r²SCAN+rVV10 predicts that cubic ScPt(110) on top of chalcopyrite CaGeN<sub>2</sub>(001) has a shortest interfacial contact distance of 1.97 Å and an interface dipole of 0.77 eV.
HSE gives interfacial As-site Bi in the In<sub>0.25</sub>Ga<sub>0.75</sub>As/GaAs(001) heterostructure (1.56×10¹⁴ cm⁻²) a segregation energy E<sub>seg</sub> from the GaAs interior of -0.01 eV, a segregation energy E<sub>seg</sub> from the In<sub>0.25</sub>Ga<sub>0.75</sub>As interior of -0.02 eV, a partition energy in In<sub>0.25</sub>Ga<sub>0.75</sub>As relative to GaAs of 0.02 eV and a band offset shift (In<sub>0.25</sub>Ga<sub>0.75</sub>As − GaAs) of 0.00 eV.
r²SCAN+rVV10 with HSE06 band edges gives monolayer InSe on Au(110) (remark: this method failed a lab check: a barrier's change between two contacts, against spectra) a Φ<sub>Bn</sub> of 0.304 eV and a Φ<sub>Bp</sub> of 2.108 eV.
r²SCAN+rVV10 with HSE06 band edges gives Rh(111) on ZrO2(−111) (baddeleyite structure) a Φ<sub>Bn</sub> of 2.02 eV.
r²SCAN+rVV10 with HSE06 band edges gives the 2D heterostructure HfSSe/SnS<sub>2</sub> (remark: this method failed a lab check: barrier for holes) a VBO (SnS<sub>2</sub> − HfSSe) of -1.180 eV.
r²SCAN+rVV10 predicts that LiCoO2 (0001) (R-3m) on top of FeSe2 (001) (Pnnm) has a W<sub>sep</sub> of 0.71 J/m², a shortest interfacial contact distance of 2.68 Å and an interface dipole of -2.68 eV.
r²SCAN predicts that Mo<sub>2</sub>C/GaN(0001) has an interfacial energy of 0.97 J/m².
r²SCAN+rVV10 predicts that CdI2-type PdTe<sub>2</sub>(0001) on top of cubic YPd<sub>3</sub>(100) has a W<sub>sep</sub> of 2.10 J/m², a shortest interfacial contact distance of 2.53 Å and a contact potential difference of 0.08 eV.